La2Bi [I4/mmm] by the RPA on formation and cohesion (on r2SCAN's orbitals) => RPA formation energy -0.85 eV atom⁻¹
Zr3SnO8 [P1] by the RPA on formation and cohesion (on r2SCAN's orbitals) (remark: from hcp Zr and white Sn) => RPA formation energy -3.22 eV atom⁻¹